Relaxed structures from a DFT study of the gas-phase protolysis Pt(MeCp)(CH3)F2 + HF → Pt(MeCp)F3 + CH4

They can include metastable forms and fragments. Learned potentials proposed many of the starting structures.

A free molecule (6 C, 3 F, 7 H and 1 Pt atoms, singlet), relaxed in ωB97X-D3(BJ):
17
pbc="F F F"
Pt 1.22 -0.222 0.161
C -1.14 1.318 -1.39
H -0.406 1.207 -2.203
H -1.085 2.348 -1.015
H -2.15 1.128 -1.784
C -0.83 0.34 -0.305
C -0.628 -1.081 -0.486
H -0.746 -1.629 -1.419
C -0.268 -1.642 0.794
H 0.007 -2.681 0.974
C -0.185 -0.586 1.742
H 0.127 -0.677 2.782
C -0.525 0.649 1.057
H -0.524 1.646 1.496
F 2.613 0.657 1.197
F 2.583 -1.543 -0.249
F 1.937 0.767 -1.354

The reactants' complex (7 C, 3 F, 11 H and 1 Pt atoms, singlet), relaxed in ωB97X-D3(BJ):
22
pbc="F F F"
Pt 0.558 -0.365 -0.645
C 0.32 -0.188 -2.663
H -0.698 0.168 -2.867
H 1.077 0.502 -3.06
H 0.473 -1.2 -3.053
C -0.834 -0.506 2.498
H -1.378 0.155 3.191
H -1.579 -1.118 1.968
H -0.168 -1.159 3.078
C -0.062 0.317 1.518
C -0.669 1.061 0.403
H -1.74 1.138 0.222
C 0.371 1.736 -0.3
H 0.245 2.405 -1.152
C 1.62 1.249 0.218
H 2.614 1.543 -0.118
C 1.321 0.444 1.404
H 2.062 -0.065 2.02
F 1.979 -1.625 -1.124
F -0.668 -1.952 -0.851
F -2.828 -1.048 -0.187
H -2.017 -1.492 -0.499
